DFT results

| Formula | Symmetry | System | Method | Remark | Result |
|---|---|---|---|---|---|
| orthorhombic intermetallic Ta3Co5 | Cmmm | -3.6% uniaxial strain along [010], other dimensions held | r2SCAN | - | average distance from each atom to its closest neighbor 2.486 angstrom; shortest Co–X distance (X in the first shell) 2.460 angstrom; maximum first-shell Co–neighbour separation r_max 2.707 angstrom |
| rhombohedral intermetallic AuAg6 | R-3m | at 2.5 GPa | PET-OMat-S (machine-learned potential) | - | atomic volume 17.5 Å^3/atom |
| tetragonal intermetallic Ca2Rh | I4/mmm | - | PET-OMat-S (machine-learned potential) | without LO-TO splitting | ω_max(Γ) 206 1/cm |
| triclinic sodium silver tantalum nitride NaAgTa2N4 | P1 | at 8 GPa | PBEsol | - | electron band mass 0.51 m₀ |